Computed values

Q: What does DFT-LDA give for magnesium cadmium sulfide (MgCd₄S₅) (I4̄)?
A: The electron effective mass is 0.14 m_0.

Q: What does r2SCAN+rVV10 give for magnesium yttrium vanadium oxide (Mg₂YVO₆) (Cc) (remark: doubtful)?
A: The electron effective mass is 5.94 m_0.

Task: estimate the DFT (PBE) result for Si₅GeN₈ (Pm) ((001) biaxial strain, ε∥ = +3%, ε⊥ = 0).
Answer: electron effective mass 0.41 m_0

Task: estimate the revPBE result for InGaN2 (P3m1) (+0.5% uniaxial strain along [0001]).
Answer: electron effective mass 0.06 m_0

Q: What does PBEsol+D3(BJ)-ATM give for zirconium titanium oxide (ZrTiO₄) (I4̄m2)?
A: The electron effective mass is 0.71 m_0.

Q: What does PBE+D3(BJ) give for BiSeI (Pnma) (+0.8% axial strain in the [010] direction)?
A: The electron effective mass is 0.27 m_0.

Q: What does DFT (PBE) give for potassium fluoride (KF) (Fm3̄m) (at a pressure of 5 GPa)?
A: The electron effective mass is 0.53 m_0.

Q: What does DFT (PBE) give for potassium gold arsenide (K₂AuAs) (Cmcm) ((001) biaxial strain, ε = +2%)?
A: The electron effective mass is 0.27 m_0.

Q: What does DFT (PBE) give for indium aluminum nitride (In₂AlN₃) (I4̄m2)?
A: The electron effective mass is 0.07 m_0.

Q: What does PBE+D3(BJ) give for WSeTe (P6̄m2) ((0001) biaxial strain, ε∥ = +3%, ε⊥ = 0) (remark: doubtful)?
A: The electron effective mass is 0.44 m_0.

Task: estimate the DFT (PBEsol) result for Mg3CdZn4O8 (Pm) (+4.5% shear strain between [001] and [010]) (remark: doubtful: the differences between the cells may be largely numerical noise or rounding).
Answer: electron effective mass 0.21 m_0

Task: estimate the DFT (PBE) result for scandium tantalum oxide (ScTaO₄) (Cmc2₁) (remark: doubtful).
Answer: electron effective mass 2.18 m_0